r2SCAN shifted to the HSE06 gap run on FrNaH2 in P4/nmm finished: refractive index at 589 nm (across c) = 1.81, refractive index at 589 nm (along c) = 1.82
r2SCAN shifted to the HSE06 gap run on trigonal ThPb2Ba3O9 in P-3m1 finished: refractive index at 589 nm (across c) = 2.27, refractive index at 589 nm (along c) = 2.24
r2SCAN shifted to the HSE06 gap run on monoclinic Nb2O13Se4 in Pc finished: refractive index at 589 nm (along b) = 2.05, refractive index at 589 nm (nearly perpendicular to the ab plane) = 2.11, refractive index at 589 nm (at 6° from a) = 2.16
r2SCAN+rVV10 shifted to the HSE06 gap run on orthorhombic VMnRb2S4 in Fddd finished: refractive index at 589 nm (along a) = 3.87, refractive index at 589 nm (along b) = 2.20, refractive index at 589 nm (along c) = 2.19